{"compound": "Ba2FeUO6", "space_group": "Fm-3m", "method": "r2SCAN+U", "formation energy per atom [eV atom⁻¹]": -3.05}
{"compound": "CaYSi2", "space_group": "Pmmn", "method": "r2SCAN meta-GGA", "width of the photon-energy range with indefinite permittivity [eV]": 0.00, "chroma C*": 5, "CIELAB lightness": 67, "CIELAB a*": 2, "CIELAB yellow-blue coordinate b*": -5, "lowest plasma energy E_p over electric-field directions [eV]": 1.38}